First-principles data

crystal; space group; case; method; remark; Si-29 contact hyperfine constant [MHz]; ²⁹Si anisotropic HFCC A_aniso (A∥ = A_iso + 2A_aniso) [MHz]
diamond cubic Si; Fd-3m, no. 227; tungsten at a substitutional site (WSi), charge -1, spin 1/2, about D2d symmetry, nucleus: Si with 4 Si at 2.35 to 2.36 Å, 3.87 Å from the atom with the most spin, mean of 4 alike; r2SCAN on HSE06 geometries; the isotropic part lacks core polarization; -45.5; -2.48
4H-SiC; P63mc; B on Si's site next to F on C's site, 4H polytype, charge +1, spin 1/2, on the hexagonal site of Si and the quasi-cubic site of C, about C1 symmetry, nucleus: Si with 4 C at 1.88 to 1.89 Å, 2.89 Å from the atom with the most spin; DD-PBE0 on HSE06 geometries; "this charge is never the stable one; the isotropic part lacks core polarization"; -30.2; -1.59